At the PBEsol level, PbMgSSe [R-3m] shows an orientationally averaged effective hole mass (harmonic average) of 0.256 m_e.
According to rVV10, C14H12F12I2N2 [P-1] (4 GPa) has a wavenumber of the lowest-lying optical phonon at the Brillouin zone centre (negative if imaginary) of 46.52 cm⁻¹.